Computed values

unmodified tungsten (110), ordered monolayer of the carboxylic acid C12H24O3 (R-COOH → RCOO* + ½ H2, R = 11-hydroxyundecyl), 3.54 molecules per nm², 1 per cell; r2SCAN+rVV10 on rev-vdW-DF2 geometries (remark: this kind of calculation missed its lab check; such changes were mostly too negative; a carboxylate has bent over, and binds through its carbon too); overlayer-induced change in work function ΔW -1.85 eV
amorphous Ga-Zn-O with Ga:Zn = 1:1, metal with the most spin at interstitial H (charge 0; with a neutral H atom or a hole on O); HSE06 on r2SCAN geometries (remark: a learned potential made the glass; the isotropic part lacks core polarization; such forms are almost never the stable ones; some sites aren't minima in HSE06; some sites ionize in HSE06); isotropic ⁶⁷Zn hyperfine coupling (mean over 8 sites where that is Zn) -22.0 MHz; isotropic ⁶⁷Zn hyperfine coupling (lowest of 8 sites where that is Zn) -46.0 MHz; isotropic ⁶⁷Zn hyperfine coupling (highest of 8 sites where that is Zn) 37.0 MHz; scatter (1σ) of the isotropic ⁶⁷Zn hyperfine coupling (over 8 sites where that is Zn) 29 MHz
amorphous Ga2O3, O atom (bonded to 3 Ga; 3.82 Å from the defect) at an O vacancy (charge 0; the missing O was bonded to 3 Ga; nearest metals Ga at 1.4 Å, Ga at 1.6 Å, Ga at 2.1 Å, Ga at 3.0 Å and Ga at 3.4 Å); r2SCAN (remark: not checked against measurements; a learned potential made the glass; with the core hole its sign may differ); ΔE_B(O 1s, initial state) with respect to the pristine-film O average -0.29 eV; initial-state contribution to the O 1s binding energy shift, referenced to the same atom with no defect present -0.06 eV
gas-phase dissociative ionization e⁻ + BHMe → BH⁺ + CH3 + 2 e⁻; ωB97M-V//ωB97X-D3(BJ) (remark: not checked against measurements); thermodynamic threshold (T = 0 K) 13.30 eV
the reaction CHNC(CH3)NC* + O* → CNC(CH3)NC* + OH* on Rh(111); RPBE//rev-vdW-DF2 (remark: not checked against measurements); ΔE of reaction with adsorbates at infinite separation -0.15 eV
a Ga dangling bond (backed by three N) near the interface of SiO2 on the polar faces of Al0.25Ga0.75N, 0.6 Å into the Al0.25Ga0.75N from interface 1, the metal face, (0001), of Al0.25Ga0.75N against SiO2, total charge 0, reaction: among the atoms of Ga• + HF, a step that breaks O-H and forms O-H; HISS (remark: one path at one site in one model; a more direct path may be much lower; not checked against measurements); reverse barrier 0.93 eV
gas-phase dissociative electron attachment e⁻ + Sb(vinyl)Cl2 → Sb(vinyl)Cl⁻ + Cl; CCSD(T)//ωB97X-D3(BJ) (remark: not checked against measurements); thermodynamic threshold (T = 0 K) 1.71 eV
electron-induced cleavage of a free ZrCl(NH2)2 molecule into neutral ZrCl(NH2), the NH2⁺ fragment ion and 2 outgoing electrons; ωB97M-V//ωB97X-D3(BJ) (remark: not checked against measurements; a ground state's spin is unsure); thermodynamic threshold (T = 0 K) 15.70 eV